Computed values

When Ni6PdW [No. 123] is calculated with HSEsol, the density of states within about 0.2 eV of the Fermi level is 0.315 states/eV per atom.

When InNbPt2 [No. 123] is calculated with LDA (remark: doubtful: it includes the strain energy of another functional's geometry), the formation energy is -0.5 eV per atom.

We ran r2SCAN on Ba2O8Sr4Ti [No. 139] and found that its median energy of the optical transitions is 8.689 eV.

We ran rev-vdW-DF2 on In2Se5 [Cc] and found that its formation energy is -0.3 eV per atom.

When BaAgBi [P63/mmc] is calculated with r2SCAN, the bulk modulus is 38 GPa.

We ran MEAM (force field) on CoFe3Mn2 [No. 12] (-0.8% biaxial strain in the (001) plane) and found that its energy relative to the unstrained cell is 0.914 meV/atom and its mean in-plane stress, positive in tension is -1.565 GPa.

When C6HCl2N3O6 [C2] (at 1.5 GPa) is calculated with PBEsol+D3(BJ) (remark: doubtful), the hole mass (harmonic mean over directions) is 4.787 m_e.

We ran MACE-MPA-0 (machine-learned potential) on NSc4Zr [No. 15] and found that its volume is 20 Å³ per atom.